Relaxed structures from a DFT study of an adlayer of CO on Al-terminated D023-ZrAl3(110)

They can include metastable forms and reference structures, such as a clean host or a free molecule. Learned potentials proposed many of the starting structures, and made any amorphous part.

A slab (Al66C21O21Zr18), relaxed in rev-vdW-DF2 with the first 48 atoms held:
126
Lattice="12.1265 0 0 -0.2084 12.1247 0 0 0 25" pbc="T T F"
Al 6.063 0 6
Al 0.993 1.01 6
Al 8.05 2.021 6
Al 2.979 3.031 6
Al 10.036 4.042 6
Al 4.966 5.052 6
Al -0.104 6.062 6
Al 6.952 7.073 6
Al 1.882 8.083 6
Al 8.938 9.094 6
Al 3.869 10.104 6
Al 10.925 11.114 6
Al 3.529 0.505 7.417
Zr 10.662 1.439 7.417
Zr 5.437 2.602 7.417
Al 0.444 3.537 7.417
Al 7.502 4.546 7.417
Zr 2.508 5.481 7.417
Zr 9.41 6.644 7.417
Al 4.416 7.579 7.417
Al 11.474 8.588 7.417
Zr 6.481 9.523 7.417
Zr 1.256 10.685 7.417
Al 8.389 11.62 7.417
Al 6.063 0 8.834
Al 0.993 1.01 8.834
Al 8.05 2.021 8.834
Al 2.979 3.031 8.834
Al 10.036 4.042 8.834
Al 4.966 5.052 8.834
Al -0.104 6.062 8.834
Al 6.952 7.073 8.834
Al 1.882 8.083 8.834
Al 8.938 9.094 8.834
Al 3.869 10.104 8.834
Al 10.925 11.114 8.834
Zr 3.451 0.581 10.25
Al 10.584 1.516 10.25
Al 5.515 2.525 10.25
Zr 0.522 3.46 10.25
Zr 7.423 4.623 10.25
Al 2.43 5.558 10.25
Al 9.488 6.567 10.25
Zr 4.495 7.502 10.25
Zr 11.396 8.665 10.25
Al 6.403 9.599 10.25
Al 1.334 10.608 10.25
Zr 8.467 11.543 10.25
Al 6.064 0.008 11.556
Al 8.059 2.029 11.618
Al 10.037 4.05 11.556
Al -0.095 6.071 11.618
Al 1.883 8.091 11.556
Al 3.878 10.112 11.618
Al 0.995 1.055 11.689
Al 2.988 3.074 11.669
Al 4.968 5.097 11.69
Al 6.961 7.115 11.669
Al 8.94 9.138 11.689
Al 10.934 11.156 11.67
Al 0.533 3.635 13.044
Al 4.506 7.676 13.045
Al 8.478 11.717 13.044
Al 3.521 0.602 13.186
Zr 5.505 2.655 13.156
Al 7.493 4.643 13.186
Zr 9.477 6.697 13.157
Al 11.466 8.685 13.187
Zr 1.324 10.739 13.156
Zr 10.733 1.508 13.402
Zr 2.581 5.55 13.405
Zr 6.553 9.59 13.405
Al 5.857 0.055 14.366
Al 9.83 4.097 14.366
Al 1.676 8.139 14.365
Al 8.039 2.01 14.463
Al 3.017 2.942 14.541
Al 12.012 6.052 14.462
Al 6.989 6.983 14.541
Al 3.858 10.093 14.462
Al 10.963 11.025 14.541
Al 1.109 1.12 14.684
Al 5.083 5.159 14.684
Al 9.056 9.203 14.684
C 11.697 2.897 14.807
C 3.543 6.936 14.811
C 7.517 10.978 14.809
C 6.064 3.152 15.148
C 1.885 11.24 15.148
C 10.032 7.192 15.151
C 10.363 1.042 15.456
C 2.211 5.082 15.458
C 6.182 9.126 15.459
O -0.012 3.213 15.957
O 3.962 7.254 15.959
O 7.935 11.297 15.958
C 5.429 0.024 16.312
O 6.36 3.401 16.302
C 9.399 4.067 16.312
O 10.328 7.439 16.305
C 1.245 8.104 16.31
O 2.182 11.491 16.301
C 7.843 1.508 16.55
C 3.496 2.69 16.483
C 11.815 5.545 16.548
C 7.465 6.734 16.484
C 3.66 9.59 16.549
C 11.444 10.775 16.482
O 10.364 1.043 16.64
O 2.212 5.083 16.642
O 6.183 9.128 16.642
C 0.887 1.309 16.766
C 4.862 5.344 16.768
C 8.836 9.392 16.767
O 5.184 0.031 17.434
O 9.151 4.077 17.433
O 0.999 8.112 17.432
O 3.692 2.405 17.574
O 7.661 6.453 17.576
O 11.642 10.491 17.574
O 7.79 1.414 17.683
O 11.763 5.453 17.681
O 3.604 9.496 17.681
O 1.022 1.411 17.895
O 4.997 5.447 17.898
O 8.972 9.495 17.896

A slab (Al66C21O21Zr18), relaxed in rev-vdW-DF2 with the first 48 atoms held:
126
Lattice="12.1265 0 0 -0.2084 12.1247 0 0 0 25" pbc="T T F"
Al 6.063 0 6
Al 0.993 1.01 6
Al 8.05 2.021 6
Al 2.979 3.031 6
Al 10.036 4.042 6
Al 4.966 5.052 6
Al -0.104 6.062 6
Al 6.952 7.073 6
Al 1.882 8.083 6
Al 8.938 9.094 6
Al 3.869 10.104 6
Al 10.925 11.114 6
Al 3.529 0.505 7.417
Zr 10.662 1.439 7.417
Zr 5.437 2.602 7.417
Al 0.444 3.537 7.417
Al 7.502 4.546 7.417
Zr 2.508 5.481 7.417
Zr 9.41 6.644 7.417
Al 4.416 7.579 7.417
Al 11.474 8.588 7.417
Zr 6.481 9.523 7.417
Zr 1.256 10.685 7.417
Al 8.389 11.62 7.417
Al 6.063 0 8.834
Al 0.993 1.01 8.834
Al 8.05 2.021 8.834
Al 2.979 3.031 8.834
Al 10.036 4.042 8.834
Al 4.966 5.052 8.834
Al -0.104 6.062 8.834
Al 6.952 7.073 8.834
Al 1.882 8.083 8.834
Al 8.938 9.094 8.834
Al 3.869 10.104 8.834
Al 10.925 11.114 8.834
Zr 3.451 0.581 10.25
Al 10.584 1.516 10.25
Al 5.515 2.525 10.25
Zr 0.522 3.46 10.25
Zr 7.423 4.623 10.25
Al 2.43 5.558 10.25
Al 9.488 6.567 10.25
Zr 4.495 7.502 10.25
Zr 11.396 8.665 10.25
Al 6.403 9.599 10.25
Al 1.334 10.608 10.25
Zr 8.467 11.543 10.25
Al 6.086 0.013 11.626
Al 8.061 2.051 11.606
Al 10.039 4.041 11.613
Al 12.018 6.019 11.616
Al 1.9 8.072 11.603
Al 0.999 1.018 11.684
Al 2.986 2.999 11.726
Al 4.955 5.04 11.674
Al 6.938 7.104 11.684
Al 8.947 9.113 11.716
Al 3.859 10.087 11.715
Al 10.891 11.088 11.709
Al 3.508 0.442 12.838
Zr 10.683 1.437 13.141
Zr 9.4 6.609 13.148
Al 11.646 8.385 13.105
Zr 1.212 10.685 13.131
Al 7.4 4.625 13.197
Zr 2.485 5.47 13.151
Al 4.457 7.556 13.195
Zr 6.439 9.637 13.209
Al 8.489 11.573 13.241
Zr 5.44 2.578 13.277
Al 0.651 3.319 13.36
Al 8.103 2.033 14.299
Al 9.988 4.043 14.317
Al 2.058 8.192 14.382
Al 6.256 0.098 14.53
Al 4.989 5.186 14.526
Al -0.078 5.967 14.454
Al 6.904 7.099 14.528
C 4.317 0.648 14.6
Al 8.978 9.164 14.585
Al 3.811 10.615 14.635
Al 1.318 0.944 14.698
Al 10.891 11.151 14.656
Al 3.023 3.061 14.821
C 11.161 8.997 14.966
C 4.051 8.638 15.106
C 1.427 10.752 15.237
C 10.382 1.42 15.278
C 2.302 5.568 15.27
C 9.326 6.348 15.294
C 6.394 9.905 15.345
O 3.205 1.224 15.389
C 5.67 2.691 15.439
C 11.442 4.107 15.671
C 8.503 3.372 15.828
O 4.411 8.025 16.126
O 11.452 8.772 16.158
C 7.209 0.383 16.339
O 10.305 1.453 16.464
C 4.9 5.284 16.537
O 2.204 5.602 16.466
O 9.291 6.261 16.475
C 11.964 6.55 16.513
C 1.751 8.205 16.5
O 6.353 9.907 16.537
O 1.451 10.761 16.453
O 5.704 2.62 16.614
O 12.008 3.679 16.621
C 6.865 7.257 16.566
C 0.903 1.131 16.732
C 8.86 9.133 16.666
C 10.924 11.203 16.782
C 2.899 3.3 16.885
O 8.189 3.803 16.872
C 3.923 11.119 16.946
O 7.813 0.391 17.313
O 11.793 6.41 17.634
O 1.942 8.305 17.617
O 4.929 5.358 17.678
O 6.797 7.197 17.705
O 8.922 9.156 17.805
O 0.876 1.226 17.868
O 10.823 11.156 17.916
O 2.892 3.189 18.019
O 4.083 11.524 17.992

A slab (Al66C21O21Zr18), relaxed in rev-vdW-DF2 with the first 48 atoms held:
126
Lattice="12.1265 0 0 -0.2084 12.1247 0 0 0 25" pbc="T T F"
Al 6.063 0 6
Al 0.993 1.01 6
Al 8.05 2.021 6
Al 2.979 3.031 6
Al 10.036 4.042 6
Al 4.966 5.052 6
Al -0.104 6.062 6
Al 6.952 7.073 6
Al 1.882 8.083 6
Al 8.938 9.094 6
Al 3.869 10.104 6
Al 10.925 11.114 6
Al 3.529 0.505 7.417
Zr 10.662 1.439 7.417
Zr 5.437 2.602 7.417
Al 0.444 3.537 7.417
Al 7.502 4.546 7.417
Zr 2.508 5.481 7.417
Zr 9.41 6.644 7.417
Al 4.416 7.579 7.417
Al 11.474 8.588 7.417
Zr 6.481 9.523 7.417
Zr 1.256 10.685 7.417
Al 8.389 11.62 7.417
Al 6.063 0 8.834
Al 0.993 1.01 8.834
Al 8.05 2.021 8.834
Al 2.979 3.031 8.834
Al 10.036 4.042 8.834
Al 4.966 5.052 8.834
Al -0.104 6.062 8.834
Al 6.952 7.073 8.834
Al 1.882 8.083 8.834
Al 8.938 9.094 8.834
Al 3.869 10.104 8.834
Al 10.925 11.114 8.834
Zr 3.451 0.581 10.25
Al 10.584 1.516 10.25
Al 5.515 2.525 10.25
Zr 0.522 3.46 10.25
Zr 7.423 4.623 10.25
Al 2.43 5.558 10.25
Al 9.488 6.567 10.25
Zr 4.495 7.502 10.25
Zr 11.396 8.665 10.25
Al 6.403 9.599 10.25
Al 1.334 10.608 10.25
Zr 8.467 11.543 10.25
Al 6.086 0.013 11.626
Al 8.061 2.05 11.607
Al 10.038 4.04 11.614
Al 12.018 6.019 11.617
Al 1.9 8.072 11.604
Al 0.999 1.018 11.685
Al 2.986 2.999 11.726
Al 4.956 5.039 11.674
Al 6.938 7.104 11.684
Al 8.946 9.113 11.716
Al 3.858 10.087 11.715
Al 10.89 11.088 11.709
Al 3.506 0.441 12.838
Zr 10.682 1.438 13.14
Zr 9.401 6.608 13.147
Al 11.643 8.385 13.106
Zr 1.21 10.685 13.132
Al 7.4 4.625 13.197
Zr 2.485 5.469 13.151
Al 4.456 7.555 13.195
Zr 6.438 9.636 13.21
Al 8.487 11.573 13.237
Zr 5.439 2.577 13.276
Al 0.652 3.318 13.36
Al 8.102 2.033 14.302
Al 9.989 4.043 14.319
Al 2.056 8.19 14.382
Al 6.249 0.094 14.525
Al 4.989 5.185 14.527
Al -0.077 5.971 14.456
Al 6.904 7.098 14.527
C 4.313 0.649 14.601
Al 8.978 9.163 14.584
Al 3.808 10.612 14.635
Al 1.316 0.945 14.699
Al 10.887 11.155 14.657
Al 3.023 3.06 14.822
C 11.163 9.004 14.967
C 4.05 8.635 15.106
C 1.424 10.753 15.239
C 10.388 1.43 15.278
C 2.301 5.567 15.27
C 9.33 6.352 15.294
C 6.392 9.903 15.348
O 3.203 1.223 15.391
C 5.675 2.687 15.439
C 11.452 4.116 15.666
C 8.51 3.383 15.826
O 4.411 8.021 16.125
O 11.452 8.777 16.159
C 7.24 0.385 16.302
O 10.317 1.467 16.464
C 4.899 5.278 16.538
O 2.204 5.601 16.466
O 9.295 6.266 16.475
C 11.965 6.556 16.516
C 1.752 8.205 16.5
O 6.348 9.901 16.539
O 1.446 10.762 16.455
O 5.71 2.615 16.614
O 12.016 3.684 16.616
C 6.865 7.252 16.565
C 0.902 1.133 16.734
C 8.859 9.132 16.666
C 10.918 11.21 16.782
C 2.9 3.3 16.886
O 8.189 3.81 16.869
C 3.922 11.115 16.946
O 7.851 0.364 17.274
O 11.794 6.413 17.636
O 1.946 8.306 17.616
O 4.931 5.355 17.679
O 6.798 7.192 17.704
O 8.919 9.158 17.804
O 0.879 1.228 17.87
O 10.816 11.162 17.916
O 2.895 3.19 18.02
O 4.082 11.52 17.993

A slab (Al66C22O22Zr18), relaxed in rev-vdW-DF2 with the first 48 atoms held:
128
Lattice="12.1265 0 0 -0.2084 12.1247 0 0 0 25" pbc="T T F"
Al 6.063 0 6
Al 0.993 1.01 6
Al 8.05 2.021 6
Al 2.979 3.031 6
Al 10.036 4.042 6
Al 4.966 5.052 6
Al -0.104 6.062 6
Al 6.952 7.073 6
Al 1.882 8.083 6
Al 8.938 9.094 6
Al 3.869 10.104 6
Al 10.925 11.114 6
Al 3.529 0.505 7.417
Zr 10.662 1.439 7.417
Zr 5.437 2.602 7.417
Al 0.444 3.537 7.417
Al 7.502 4.546 7.417
Zr 2.508 5.481 7.417
Zr 9.41 6.644 7.417
Al 4.416 7.579 7.417
Al 11.474 8.588 7.417
Zr 6.481 9.523 7.417
Zr 1.256 10.685 7.417
Al 8.389 11.62 7.417
Al 6.063 0 8.834
Al 0.993 1.01 8.834
Al 8.05 2.021 8.834
Al 2.979 3.031 8.834
Al 10.036 4.042 8.834
Al 4.966 5.052 8.834
Al -0.104 6.062 8.834
Al 6.952 7.073 8.834
Al 1.882 8.083 8.834
Al 8.938 9.094 8.834
Al 3.869 10.104 8.834
Al 10.925 11.114 8.834
Zr 3.451 0.581 10.25
Al 10.584 1.516 10.25
Al 5.515 2.525 10.25
Zr 0.522 3.46 10.25
Zr 7.423 4.623 10.25
Al 2.43 5.558 10.25
Al 9.488 6.567 10.25
Zr 4.495 7.502 10.25
Zr 11.396 8.665 10.25
Al 6.403 9.599 10.25
Al 1.334 10.608 10.25
Zr 8.467 11.543 10.25
Al 8.072 1.92 11.514
Al 0.948 0.971 11.625
Al 10.042 4.029 11.598
Al 12.019 6.17 11.583
Al 1.861 8.146 11.604
Al 3.866 10.095 11.613
Al 5.797 12.054 11.613
Al 5.012 5.118 11.679
Al 6.962 7.059 11.711
Al 8.95 9.09 11.749
Al 10.878 11.102 11.695
Al 2.739 2.995 12.21
Zr 5.379 2.468 12.979
Al 0.25 3.897 12.972
Al 8.286 11.684 12.965
C 4.1 4.255 13.13
Zr 1.16 10.644 13.098
Zr 2.414 5.732 13.23
Al 4.306 7.789 13.177
Al 11.354 8.587 13.17
Zr 6.507 9.482 13.209
Zr 10.768 1.456 13.258
Al 3.638 0.322 13.351
Al 7.989 3.785 13.387
Zr 9.274 6.628 13.428
C 2.982 2.095 14.125
Al 6.204 0.049 14.403
Al 1.256 1.079 14.487
Al 11.96 6.262 14.507
Al 1.904 8.22 14.526
Al 3.896 10.094 14.527
C 9.452 0.139 14.596
C 6.924 2.233 14.592
C 0.04 2.715 14.641
Al 6.643 6.924 14.713
Al 8.98 9.205 14.732
C 0.36 9.748 14.835
Al 4.637 4.21 15.099
O 5.77 2.765 15.162
O 10.825 2.772 15.172
Al 9.951 4.394 15.233
O 5.726 5.56 15.189
O 9.56 10.908 15.198
O 3.141 2.959 15.309
Al 1.555 3.906 15.263
C 6.856 9.86 15.292
Al 11.258 11.48 15.345
C 2.725 5.971 15.352
C 8.853 6.615 15.513
Al 8.454 1.449 15.662
O 11.868 9.84 16.003
C 5.219 0.072 16.24
C 1.71 0.474 16.387
C 11.98 6.844 16.428
C 8.422 3.372 16.495
O 2.942 6.145 16.539
C 2.206 8.578 16.501
O 7.058 10.011 16.475
C 4.392 10.71 16.483
O 8.745 6.648 16.725
C 6.192 7.428 16.825
C 9.382 9.054 16.938
O 4.91 0.941 17.012
C 10.978 0.568 17.072
O 7.578 3.832 17.191
C 10.485 4.616 17.196
C 1.358 4.12 17.309
C 4.618 4.132 17.298
O 2.001 0.05 17.416
C 7.936 0.538 17.419
O 11.959 7.125 17.547
O 2.119 8.931 17.584
O 4.415 10.236 17.578
O 5.699 7.407 17.845
O 11.364 1.247 17.925
O 9.65 9.253 18.022
O 10.554 4.613 18.34
O 4.738 4.097 18.421
O 1.19 4.171 18.437
O 7.832 0.226 18.515

A slab (Al66C22O22Zr18), relaxed in rev-vdW-DF2 with the first 48 atoms held:
128
Lattice="12.1265 0 0 -0.2084 12.1247 0 0 0 25" pbc="T T F"
Al 6.063 0 6
Al 0.993 1.01 6
Al 8.05 2.021 6
Al 2.979 3.031 6
Al 10.036 4.042 6
Al 4.966 5.052 6
Al -0.104 6.062 6
Al 6.952 7.073 6
Al 1.882 8.083 6
Al 8.938 9.094 6
Al 3.869 10.104 6
Al 10.925 11.114 6
Al 3.529 0.505 7.417
Zr 10.662 1.439 7.417
Zr 5.437 2.602 7.417
Al 0.444 3.537 7.417
Al 7.502 4.546 7.417
Zr 2.508 5.481 7.417
Zr 9.41 6.644 7.417
Al 4.416 7.579 7.417
Al 11.474 8.588 7.417
Zr 6.481 9.523 7.417
Zr 1.256 10.685 7.417
Al 8.389 11.62 7.417
Al 6.063 0 8.834
Al 0.993 1.01 8.834
Al 8.05 2.021 8.834
Al 2.979 3.031 8.834
Al 10.036 4.042 8.834
Al 4.966 5.052 8.834
Al -0.104 6.062 8.834
Al 6.952 7.073 8.834
Al 1.882 8.083 8.834
Al 8.938 9.094 8.834
Al 3.869 10.104 8.834
Al 10.925 11.114 8.834
Zr 3.451 0.581 10.25
Al 10.584 1.516 10.25
Al 5.515 2.525 10.25
Zr 0.522 3.46 10.25
Zr 7.423 4.623 10.25
Al 2.43 5.558 10.25
Al 9.488 6.567 10.25
Zr 4.495 7.502 10.25
Zr 11.396 8.665 10.25
Al 6.403 9.599 10.25
Al 1.334 10.608 10.25
Zr 8.467 11.543 10.25
Al 0.982 0.945 11.609
Al 8.086 1.955 11.617
Al 4.983 5.088 11.602
Al 11.964 6.138 11.594
Al 1.874 8.105 11.629
Al 3.876 10.078 11.596
Al 10.955 11.102 11.617
Al 5.847 12.095 11.648
Al 9.993 4.043 11.71
Al 6.93 7.097 11.711
Al 8.93 9.091 11.682
Al 2.74 2.915 12.221
Al 0.214 3.785 12.958
C 4.05 4.22 13.027
Al 8.602 11.484 13.024
Zr 10.767 1.445 13.124
Zr 5.429 2.518 13.109
Al 7.599 4.525 13.063
Zr 1.252 10.627 13.121
Zr 2.296 5.639 13.159
Zr 9.35 6.717 13.234
Zr 6.481 9.5 13.245
Al 3.619 0.369 13.251
Al 11.356 8.688 13.251
Al 4.548 7.342 13.476
C 2.938 2.069 14.201
Al 3.849 9.918 14.306
Al 8.059 1.415 14.446
Al 1.259 0.941 14.524
Al 11.905 6.22 14.51
Al 1.903 8.103 14.544
Al 10.931 11.085 14.54
C 0.021 2.556 14.641
C 7.388 11.431 14.646
C 6.981 3.24 14.695
Al 9.888 4.049 14.684
O 5.352 6.123 14.726
Al 6.979 6.909 14.742
Al 5.551 12.09 14.825
Al 4.39 4.55 14.963
Al 8.851 9.412 15
O 10.806 2.479 15.128
O 5.673 3.237 15.187
C 1.155 10.397 15.249
O 3.118 2.991 15.338
Al 1.466 3.775 15.292
C 2.358 5.783 15.281
C 5.978 9.105 15.303
C 9.415 6.772 15.377
C 8.011 3.861 15.515
O 8.151 11.005 15.743
C 11.278 4.994 16.042
C 4.001 11.107 16.005
C 0.135 7.517 16.081
C 8.726 1.32 16.428
C 2.776 8.35 16.411
O 1.091 10.348 16.443
O 2.383 5.86 16.544
O 5.807 9.049 16.485
C 10.756 11.192 16.535
C 1.218 0.796 16.625
O 7.723 4.4 16.614
O 9.388 6.811 16.579
C 5.953 1.04 16.7
C 6.964 6.698 16.904
O 3.482 11.388 17.03
C 4.527 4.609 17.137
O 11.908 7.906 17.121
C 8.832 8.989 17.067
O 11.117 4.891 17.218
C 1.438 3.874 17.421
O 9.054 1.455 17.512
O 3.184 8.465 17.473
O 1.125 0.976 17.747
O 5.484 1.323 17.706
O 10.598 11.349 17.664
O 6.735 6.669 18.015
O 8.817 9.142 18.195
O 4.657 4.469 18.252
O 1.476 3.824 18.553

A slab (Al66C22O22Zr18), relaxed in rev-vdW-DF2 with the first 48 atoms held:
128
Lattice="12.1265 0 0 -0.2084 12.1247 0 0 0 25" pbc="T T F"
Al 6.063 0 6
Al 0.993 1.01 6
Al 8.05 2.021 6
Al 2.979 3.031 6
Al 10.036 4.042 6
Al 4.966 5.052 6
Al -0.104 6.062 6
Al 6.952 7.073 6
Al 1.882 8.083 6
Al 8.938 9.094 6
Al 3.869 10.104 6
Al 10.925 11.114 6
Al 3.529 0.505 7.417
Zr 10.662 1.439 7.417
Zr 5.437 2.602 7.417
Al 0.444 3.537 7.417
Al 7.502 4.546 7.417
Zr 2.508 5.481 7.417
Zr 9.41 6.644 7.417
Al 4.416 7.579 7.417
Al 11.474 8.588 7.417
Zr 6.481 9.523 7.417
Zr 1.256 10.685 7.417
Al 8.389 11.62 7.417
Al 6.063 0 8.834
Al 0.993 1.01 8.834
Al 8.05 2.021 8.834
Al 2.979 3.031 8.834
Al 10.036 4.042 8.834
Al 4.966 5.052 8.834
Al -0.104 6.062 8.834
Al 6.952 7.073 8.834
Al 1.882 8.083 8.834
Al 8.938 9.094 8.834
Al 3.869 10.104 8.834
Al 10.925 11.114 8.834
Zr 3.451 0.581 10.25
Al 10.584 1.516 10.25
Al 5.515 2.525 10.25
Zr 0.522 3.46 10.25
Zr 7.423 4.623 10.25
Al 2.43 5.558 10.25
Al 9.488 6.567 10.25
Zr 4.495 7.502 10.25
Zr 11.396 8.665 10.25
Al 6.403 9.599 10.25
Al 1.334 10.608 10.25
Zr 8.467 11.543 10.25
Al 1.017 0.977 11.593
Al 8.07 1.956 11.6
Al 11.989 6.168 11.594
Al 1.887 8.128 11.625
Al 3.874 10.099 11.591
Al 10.961 11.12 11.63
Al 5.867 12.099 11.621
Al 10.028 4.019 11.659
Al 6.905 7.089 11.681
Al 8.92 9.091 11.736
Al 4.941 5.071 11.881
Al 2.879 3.027 11.969
Zr 5.474 2.439 13.026
Al 0.343 3.853 12.967
Al 4.37 7.721 13.045
Al 8.603 11.576 12.995
Zr 1.248 10.679 13.127
Al 3.712 0.331 13.176
Zr 10.854 1.518 13.156
Al 7.559 4.346 13.22
Zr 2.417 5.74 13.163
Zr 9.232 6.616 13.258
Al 11.314 8.652 13.265
Zr 6.46 9.568 13.273
C 4.606 5.886 13.795
C 3.218 2.256 13.909
Al 1.479 1.131 14.371
Al 8.094 1.574 14.386
Al 11.822 6.154 14.482
Al 6.594 6.787 14.501
Al 1.745 8.13 14.48
Al 3.821 10.053 14.46
Al 10.914 11.099 14.5
C 0.199 2.674 14.606
Al 9.872 3.998 14.586
C 7.408 11.536 14.599
C 6.509 2.986 14.794
Al 5.81 0.125 14.885
Al 8.778 9.475 14.975
O 5.237 5.556 15.052
O 11.011 2.616 15.164
O 3.311 3.089 15.184
C 2.548 5.935 15.3
C 1.205 10.59 15.28
C 9.494 6.841 15.378
C 6.098 9.226 15.376
Al 1.601 3.926 15.47
Al 4.885 3.883 15.686
O 8.177 11.114 15.701
C 0.402 7.812 15.978
O 6.609 3.407 16.085
C 3.123 8.756 16.064
C 4.085 11.344 16.099
C 0.003 5.075 16.346
C 8.572 1.381 16.434
O 2.959 6.028 16.438
C 1.422 1.048 16.511
C 9.199 4.198 16.523
O 1.151 10.596 16.467
C 10.757 11.281 16.484
O 9.572 6.917 16.566
O 6.013 9.191 16.564
C 6.798 6.752 16.749
C 6.343 0.81 16.901
O -0.085 8.122 16.994
C 8.804 9.072 17.06
O 3.554 11.615 17.118
O 3.283 8.627 17.207
O 9.118 1.469 17.443
O 11.704 5.271 17.428
O 1.066 1.184 17.585
C 2.085 3.896 17.575
O 8.903 4.358 17.609
O 10.635 11.468 17.609
C 4.32 4.048 17.662
O 6.711 6.406 17.824
O 6.035 0.884 18.005
O 8.843 9.222 18.186
O 1.601 4.002 18.618
O 4.618 4.193 18.766

A slab (Al66C22O22Zr18), relaxed in rev-vdW-DF2 with the first 48 atoms held:
128
Lattice="12.1265 0 0 -0.2084 12.1247 0 0 0 25" pbc="T T F"
Al 6.063 0 6
Al 0.993 1.01 6
Al 8.05 2.021 6
Al 2.979 3.031 6
Al 10.036 4.042 6
Al 4.966 5.052 6
Al -0.104 6.062 6
Al 6.952 7.073 6
Al 1.882 8.083 6
Al 8.938 9.094 6
Al 3.869 10.104 6
Al 10.925 11.114 6
Al 3.529 0.505 7.417
Zr 10.662 1.439 7.417
Zr 5.437 2.602 7.417
Al 0.444 3.537 7.417
Al 7.502 4.546 7.417
Zr 2.508 5.481 7.417
Zr 9.41 6.644 7.417
Al 4.416 7.579 7.417
Al 11.474 8.588 7.417
Zr 6.481 9.523 7.417
Zr 1.256 10.685 7.417
Al 8.389 11.62 7.417
Al 6.063 0 8.834
Al 0.993 1.01 8.834
Al 8.05 2.021 8.834
Al 2.979 3.031 8.834
Al 10.036 4.042 8.834
Al 4.966 5.052 8.834
Al -0.104 6.062 8.834
Al 6.952 7.073 8.834
Al 1.882 8.083 8.834
Al 8.938 9.094 8.834
Al 3.869 10.104 8.834
Al 10.925 11.114 8.834
Zr 3.451 0.581 10.25
Al 10.584 1.516 10.25
Al 5.515 2.525 10.25
Zr 0.522 3.46 10.25
Zr 7.423 4.623 10.25
Al 2.43 5.558 10.25
Al 9.488 6.567 10.25
Zr 4.495 7.502 10.25
Zr 11.396 8.665 10.25
Al 6.403 9.599 10.25
Al 1.334 10.608 10.25
Zr 8.467 11.543 10.25
Al 8.074 1.95 11.545
Al 3.853 10.114 11.516
Al 1.008 0.959 11.621
Al 11.97 6.126 11.576
Al 6.931 7.121 11.584
Al 1.854 8.137 11.595
Al 5.891 12.071 11.556
Al 10.054 4.012 11.651
Al 8.941 9.09 11.741
Al 10.939 11.114 11.672
Al 4.938 5.068 11.904
Al 2.887 3.03 11.998
Zr 5.482 2.424 13.048
Al 0.351 3.776 12.979
Al 7.618 4.257 13.128
Zr 2.367 5.769 13.091
Al 4.238 7.845 13.062
Al 3.649 0.374 13.213
Zr 10.831 1.495 13.185
Al 11.445 8.478 13.178
Zr 1.26 10.642 13.202
Al 8.571 11.562 13.192
Zr 9.141 6.593 13.295
Zr 6.594 9.406 13.511
C 4.556 5.985 13.735
C 3.202 2.277 13.963
Al 6.464 6.559 14.198
Al 8.063 1.792 14.304
Al 5.872 12.005 14.28
Al 1.473 1.116 14.443
Al 3.852 10.151 14.399
Al 11.849 6.055 14.466
Al 10.917 10.972 14.494
C 0.195 2.642 14.655
Al 9.867 4.04 14.655
Al 1.803 8.091 14.66
C 6.425 3.178 14.782
Al 9.161 9.025 14.764
O 5.079 5.702 15.122
O 10.981 2.615 15.175
O 3.232 3.149 15.232
C 2.237 5.801 15.157
C 7.259 10.426 15.272
C 8.669 6.55 15.401
C 6.093 8.44 15.409
C 1.099 10.431 15.359
Al 1.513 3.869 15.641
Al 4.782 4.018 15.633
C 0.136 7.672 15.803
C 5.58 0.74 15.991
O 6.539 3.621 16.043
C 8.191 1.383 16.267
C 10.801 11.752 16.308
C 2.146 0.834 16.405
O 2.429 5.45 16.384
C 4.148 10.405 16.364
O 7.498 10.802 16.393
C 12.017 5.041 16.479
O 5.943 8.125 16.538
C 2.729 8.2 16.529
O 1.069 10.339 16.547
O 8.421 6.505 16.565
C 9.235 4.008 16.664
O 11.606 8.068 16.711
O 5.22 1.29 16.949
C 9.18 9.066 16.895
O 10.936 0.084 17.361
O 2.532 0.473 17.421
O 8.352 1.218 17.391
C 1.196 3.075 17.502
O 11.498 5.384 17.479
O 4.423 10.491 17.477
O 2.975 7.91 17.61
C 4.306 4.204 17.671
O 9.025 3.886 17.774
O 9.349 9.199 18.011
O 0.687 2.853 18.507
O 4.096 4.292 18.779
C 6.715 6.277 19.073
O 7.354 7.067 19.576
